Calculated properties

formula, case, functional, remark, result
P substituting for Ru at the coincidence interface of RuAl(110) with Si-terminated 3C-SiC(111), "one solute atom per 1.64 nm², matched at 13:20 surface cells, rotated by 16.1°, SiC strained by 0.8% and -1.3%", PBEsol, "not checked against measurements; an idealized interface, with no sites tried inside the SiC", "minimum segregation energy over all sites, relative to a substitutional site in bulk RuAl (negative if bound) -0.90 eV"
phosphorus substituted for ruthenium at the coincidence interface of RuAl(110) and oxygen-terminated alpha-quartz SiO2(0001), "substitutional at the Ru site under greatest compression, 1.26 nm² per solute, 10:6 supercell matching, rotation 0°, in-plane strain in SiO2 of 1.1% and -1%", r2SCAN, "not checked against measurements; an idealized interface, with no sites tried inside the SiO2; the partner has distorted; may not be fully relaxed; the host has moments that may be an artifact; the interface was relaxed in a higher electronic state", E_seg vs. substitutional solute in bulk RuAl (E_seg < 0: segregation favored) -1.23 eV
Co substituting for Ru at the Σ7 (321)[-111] symmetric tilt grain boundary in CsCl-type RuAl, solute concentration at the boundary of 1 atom/1.00 nm², r2SCAN, not checked against measurements, "minimum segregation energy over all sites, relative to a substitutional site in bulk RuAl (negative if bound) -0.46 eV"